Calculations on V$_{7}$Nb$_{3}$O$_{20}$ [P1] with DFT-r2SCAN yield a crystal density of 5.03 g/cm³, an energy relative to competing phases of 13 meV atom⁻¹, a cohesive energy of the solid of 6.37 eV/atom and an electronic density of states at the Fermi level N(E$_{F}$) of 0.11 per eV per atom.
Calculations on NaAg2Te2 [P-3m1] with DFT-r2SCAN yield a crystal density of 5.99 g/cm³, an energy relative to competing phases of 44 meV atom⁻¹, a cohesive energy of the solid of 2.66 eV/atom and an electronic density of states at the Fermi level N(E$_{F}$) of 0.67 per eV per atom.